Calculated properties

| Formula | Space group | System | Functional | Remark | Result |
|---|---|---|---|---|---|
| Co$_2$AgSb$_4$ | R-3m | - | DFT (LDA) | - | density of electronic states g(E) within roughly 0.2 eV on either side of the Fermi level 0.456 states/eV per atom |
| MgTi$_2$TaO$_6$ | R3 | (0001) in-plane biaxial strain of +1.6%, no out-of-plane cell relaxation | DFT-PBEsol | doubtful: the average over energy may be far from the value at the Fermi level itself, and can even change the other way | density of electronic states g(E) within roughly 0.2 eV on either side of the Fermi level 0.471 states/eV per atom |
| AlGa$_4$NAs$_4$ | R3m | - | MS1 | - | density of electronic states g(E) within roughly 0.2 eV on either side of the Fermi level 0.027 states/eV per atom |
| EuZnSbF | P4/nmm | - | DFT-r2SCAN | - | density of electronic states g(E) within roughly 0.2 eV on either side of the Fermi level 2.025 states/eV per atom; spin polarization P close to the Fermi level 99.01 %; largest local spin magnetic moment μ$_{spin}$ 6.550 μB |
| NbCo$_2$NiSi$_5$ | P3m1 | under uniaxial strain of +1.5% in the [1-100] direction | MS1 | - | density of electronic states g(E) within roughly 0.2 eV on either side of the Fermi level 0.218 states/eV per atom |
| MnIr3Al2 | P-3m1 | at 20 GPa | PBEsol+SOC | - | density of electronic states g(E) within roughly 0.2 eV on either side of the Fermi level 0.339 states/eV per atom; largest local spin magnetic moment μ$_{spin}$ 3.265 μB; max. abs. orbital moment on a single atom 0.077 μB |
| TiRh$_4$Al$_5$ | P4/mmm | -1.5% biaxial strain parallel to (001) | DFT-PBEsol | - | density of electronic states g(E) within roughly 0.2 eV on either side of the Fermi level 0.329 states/eV per atom; strain energy E$_s$ 5.154 meV per atom; average in-plane stress (σ$_{xx}$ + σ$_{yy}$)/2 (tensile > 0) -3.898 GPa |
| MoCoFe$_2$ | P4/mmm | - | DFT-r2SCAN | doubtful | density of electronic states g(E) within roughly 0.2 eV on either side of the Fermi level 0.731 states/eV per atom; average electron speed at the Fermi level 3.315 10⁵ m/s; spin polarization P close to the Fermi level -22.77 %; largest local spin magnetic moment μ$_{spin}$ 2.311 μB |
| CePt$_4$In | F-43m | -1% biaxial strain parallel to (001) | DFT-HSE06 | doubtful: the average over energy may be far from the value at the Fermi level itself, and can even change the other way | density of electronic states g(E) within roughly 0.2 eV on either side of the Fermi level 0.539 states/eV per atom |
| Nb3In | P63/mmc | - | DFT-r2SCAN | - | density of electronic states g(E) within roughly 0.2 eV on either side of the Fermi level 1.174 states/eV per atom |
| NbMoS$_4$ | - | two-dimensional structure | DFT-r2SCAN | - | density of electronic states g(E) within roughly 0.2 eV on either side of the Fermi level 0.438 states/eV per atom |
| Mn$_2$Rh$_4$NiPd | Cmmm | same cell size and shape as Ti$_2$Rh$_4$NiPd | DFT-r2SCAN | - | density of electronic states g(E) within roughly 0.2 eV on either side of the Fermi level 1.244 states/eV per atom; spin polarization P close to the Fermi level 30.91 %; largest local spin magnetic moment μ$_{spin}$ 3.737 μB |
| AuSi4P2 | C2/m | - | DFT-r2SCAN | - | density of electronic states g(E) within roughly 0.2 eV on either side of the Fermi level 0.254 states/eV per atom |
| A15 Cr$_3$Ir | - | at p = 15 GPa | optB88-vdW | - | density of electronic states g(E) within roughly 0.2 eV on either side of the Fermi level 1.405 states/eV per atom |
| Ti$_3$Co$_2$NiSi$_3$ | Cm | +0.75% biaxial strain parallel to (001) | DFT-PBEsol | - | density of electronic states g(E) within roughly 0.2 eV on either side of the Fermi level 0.630 states/eV per atom; strain energy E$_s$ 1.023 meV per atom; average in-plane stress (σ$_{xx}$ + σ$_{yy}$)/2 (tensile > 0) 1.426 GPa |
| NbMo8 | I4/mmm | - | vdW-DF2 | - | density of electronic states g(E) within roughly 0.2 eV on either side of the Fermi level 0.585 states/eV per atom |